First-principles data

Q: What does transition-state theory on rev-vdW-DF2 on r²SCAN+rVV10 geometries give for one Xe atom in ordinary-density a-SiO2 constructed with a bond-switching algorithm (remark: not checked against measurements; the glass is a bond-switching model; uncertain by an order of magnitude or more; a real film may be far more permeable)?
A: The log10 of the permeability in mol/(m s Pa) (dilute gas, 25 °C, median over 5 cells) is -56.7, the log10 of the permeability in mol/(m s Pa) (dilute gas, 200 °C, median over 5 cells) is -41.1, the log10 of the permeability in mol/(m s Pa) (dilute gas, 400 °C, median over 5 cells) is -33.2 and the log10 of the permeability in mol/(m s Pa) (dilute gas, 900 °C, median over 5 cells) is -25.2.

Task: estimate the transition-state theory on PBE0-D3(BJ) on r²SCAN+rVV10 geometries result for one NH3 molecule in amorphous SiOₓ with x = 1.5 (modelled as Si44O66) (remark: not checked against measurements; the glass is a bond-switching model; may hold only below about 10^3 Pa; for the intact gas, which may also react with the glass; uncertain by an order of magnitude or more; a real film may be far more permeable; in some cells a lower path may be missing, or the gas only turns or shifts at the saddle, or one of the path's saddles is unconfirmed, so the barrier may be too low).
Answer: log10 of the permeability in mol/(m s Pa) (dilute gas, 25 °C, median over 5 cells) -30.1